DFT results

Crystal; Space group; Case; Theory; Remark; Result
Zr2TiPtSi4; Pm; -; PET-OMat-S (machine-learned potential); -; frequency of the lowest Γ-point optical mode (negative values denote imaginary frequencies) 80.86 cm⁻¹
Ni2Al3; Immm; +2% (100) biaxial strain; DFT (r2SCAN); -; frequency of the lowest Γ-point optical mode (negative values denote imaginary frequencies) 81.30 cm⁻¹
Cr2Ta3; R-3m; -; hybrid DFT (HSE06); -; frequency of the lowest Γ-point optical mode (negative values denote imaginary frequencies) 147.0 cm⁻¹
ZnLuMg; P-62m; lattice fixed to that of MgLaZn; DFT-PBEsol; -; frequency of the lowest Γ-point optical mode (negative values denote imaginary frequencies) 58.41 cm⁻¹
gamma′-AlNi3; Pm-3m; +3.6% (110) biaxial strain; DFT (r2SCAN); -; frequency of the lowest Γ-point optical mode (negative values denote imaginary frequencies) 190.5 cm⁻¹
As2O3; Pnma; -; PET-OMat-S+D3(BJ) (machine-learned potential); -; frequency of the lowest Γ-point optical mode (negative values denote imaginary frequencies) -122.3 cm⁻¹
Mg3PbSeTe3; P3m1; -; PET-MAD-S 1.6 (machine-learned potential); -; frequency of the lowest Γ-point optical mode (negative values denote imaginary frequencies) -34.59 cm⁻¹
BiLa2O2; I4/mmm; shear strain of +3.38% between the [001] and [100] directions; HSE12s; -; frequency of the lowest Γ-point optical mode (negative values denote imaginary frequencies) 55.31 cm⁻¹
MoZnN2; P63/mmc; -; PBEsol+U; -; frequency of the lowest Γ-point optical mode (negative values denote imaginary frequencies) 85.07 cm⁻¹
TlRbSe; R3m; -; DFT-PBEsol; -; "frequency of the lowest Γ-point optical mode (negative values denote imaginary frequencies) 65.25 cm⁻¹; mean clamped-ion dielectric constant 6.085; zero-frequency electronic refractive index (directional average) 2.467"
CuScSe2; Pnma; -; DFT (r2SCAN); -; "frequency of the lowest Γ-point optical mode (negative values denote imaginary frequencies) 46.00 cm⁻¹; lattice thermal conductivity (κ_xx + κ_yy + κ_zz)/3 at room temperature 1.541 W/m·K; directionally averaged lattice thermal conductivity at room temperature without isotope scattering 1.546 W/m·K"
Ga5N2As3; R3m; lattice fixed to that of Ga5N2P3; DFT (r2SCAN); -; frequency of the lowest Γ-point optical mode (negative values denote imaginary frequencies) 42.65 cm⁻¹
PbCu2MgTe4; I-42m; -; DFT-PBEsol; -; frequency of the lowest Γ-point optical mode (negative values denote imaginary frequencies) 39.28 cm⁻¹
ZnFeY2C; P4/mmm; +2.4% [110] uniaxial strain; hybrid DFT (HSE06); -; frequency of the lowest Γ-point optical mode (negative values denote imaginary frequencies) 55.34 cm⁻¹
NaLa2TaO6; P21/c; -; DFT-PBEsol; -; "frequency of the lowest Γ-point optical mode (negative values denote imaginary frequencies) 58.74 cm⁻¹; mean clamped-ion dielectric constant 4.563; zero-frequency electronic refractive index (directional average) 2.136"
CsLuScF7; Amm2; -; DFT (r2SCAN); -; "frequency of the lowest Γ-point optical mode (negative values denote imaginary frequencies) 56.42 cm⁻¹; mean clamped-ion dielectric constant 2.347; zero-frequency electronic refractive index (directional average) 1.532"
TeSe2; C2; +1.6% [010] uniaxial strain; SevenNet-l3i5+D3(BJ) (machine-learned potential); doubtful: it relaxed to a cell whose proportions differ from the given one's by over 8%; frequency of the lowest Γ-point optical mode (negative values denote imaginary frequencies) 56.38 cm⁻¹
ordered Ta0.5Nb0.5PtAu4; C2/m; lattice fixed to that of TaNbPt2Pd8; DFT-PBEsol; -; frequency of the lowest Γ-point optical mode (negative values denote imaginary frequencies) 67.05 cm⁻¹
ordered BaLaAs0.5P0.5; Imma; -; DFT (r2SCAN); -; frequency of the lowest Γ-point optical mode (negative values denote imaginary frequencies) -56.19 cm⁻¹
SnPt2S4Se2; P3m1; +3% uniaxial strain along [1-100], other dimensions held; r2SCAN+D3(BJ); -; frequency of the lowest Γ-point optical mode (negative values denote imaginary frequencies) 20.24 cm⁻¹
IrTi3Ta2; R-3m; -; hybrid DFT (HSE06); -; frequency of the lowest Γ-point optical mode (negative values denote imaginary frequencies) 95.65 cm⁻¹
ordered Cd0.2Zn0.8Se0.4Te0.6; R3m; uniaxial [1-100] strain of +2%, laterally clamped; DFT-PBEsol; -; frequency of the lowest Γ-point optical mode (negative values denote imaginary frequencies) 25.77 cm⁻¹
Lu2SrS2H4; I4/mmm; -; hybrid DFT (HSE06); -; frequency of the lowest Γ-point optical mode (negative values denote imaginary frequencies) 70.46 cm⁻¹
epsilon-TiO; -; -0.8% (10-10) biaxial strain; hybrid DFT (HSE06); -; frequency of the lowest Γ-point optical mode (negative values denote imaginary frequencies) 263.1 cm⁻¹